Calculated properties

compound; symmetry; method; remark; E_f [eV per atom]
Ga2InP2As; P3m1, trigonal; GGA-PBEsol; -; -0.28
ZnSiN2; P3m1, trigonal; PET-OMAD-S+D3(BJ) (machine-learned potential); -; -0.69
Ga3RuNi2; P-3m1, trigonal; LDA; doubtful: it includes the strain energy of another functional's geometry; -0.35
half-Heusler MgAuSn; F-43m; TPSS; -; -0.41
RuZr2N; P6_3/mmc, hexagonal; r²SCAN; -; -1.06
MgZnSe2; R-3m; PW91; -; -0.83
Pb3CdS4; R-3m; PET-OMAD-S (machine-learned potential); -; -0.54
ordered GaP0.5As0.5; R-3m, rhombohedral; LDA; -; -0.06